Simulation summary

A C atom (bonded to O and 2 C, and to 2 Mo of the surface) of intact adsorbed acetylacetone (enol) on bare Mo(110) (coverage 0.89 per nm²) was studied in r2SCAN+rVV10, where its C–O bond length equals 1.45 angstrom, its shortest C–C bond length equals 1.46 angstrom, its length of the longest carbon–carbon bond equals 1.50 angstrom, its distance from C to the nearest surface Mo atom equals 2.40 angstrom, its max. C-Mo bond length (adsorbate-substrate) equals 2.52 angstrom and its Δz above the uppermost heavy atom of the adsorbate-free surface equals 2.0 angstrom.

A Cd-on-C substitution in 3C-SiC in F4̄3m (q = +1, S = 3/2, without phonon–carrier scattering, n_def = 1×10²⁰ cm⁻³) was studied in PBEsol (partly with r2SCAN force constants) + T-matrix and Boltzmann transport (remark: the same calculation in r2SCAN missed its lab check on dopants that give free carriers; leaves out scattering by the defect's spin or reorientation; from a small supercell, whose images affect the defect strongly), where its mean inverse phonon lifetime at 2 THz from the defect mass difference alone equals 1.3 ns⁻¹, its mean inverse phonon lifetime at 3 THz from the defect mass difference alone equals 11 ns⁻¹, its mean inverse phonon lifetime at 4 THz from the defect mass difference alone equals 89 ns⁻¹, its mean inverse phonon lifetime at 6 THz from the defect mass difference alone equals 240 ns⁻¹, its mean inverse phonon lifetime at 8 THz from the defect mass difference alone equals 77 ns⁻¹ and its mean inverse phonon lifetime at 12 THz from the defect mass difference alone equals 85 ns⁻¹.